Formula & Symmetry & Case & Method & Remark & Result \\
\hline
C3PbSi2 & Imm2 & Ge at the Si position, 1 out of 10 & PBEsol+D3(BJ) & doubtful: it includes the strain energy of another functional's geometry & substitution energy 1.26 eV \\
K2AgSbCl6 & Fm-3m & - & PBEsol & - & formation energy -1.26 eV/atom \\